Simulation summary

[r2SCAN+D3(BJ)-ATM] wurtzite-stannite Cu2CdSiSe4, point defect Nb_Cd, site fraction 1/4 (remark: doubtful: it includes the strain energy of another functional's geometry): substitutional energy = 2.04 eV
[r2SCAN+D3(BJ)] NbSn4S8Se2 (#164), point defect Cl_Se, site fraction 1/6 (remark: doubtful: the cells may differ in a second way, such as a distortion that only some of them made, so their differences needn't come from the stated change): substitutional energy = -0.61 eV